Computed values

* gaseous Zn(SMe)2⁺, doublet, cation of: bis(methanethiolato)zinc: ωB97X-D3(BJ) minimum center–ligand bond length r(Zn–S) 2.114 Å, largest Zn–S separation between centre and ligand 2.276 Å, S–Zn–S angle 174 °